1. RbCsTe2 (space group Pmc2_1, no. 26): HSE06 (remark: doubtful: it includes the strain energy of another functional's geometry) mixing enthalpy with respect to Pbam CsTe and Pbam RbTe 5.258 meV/atom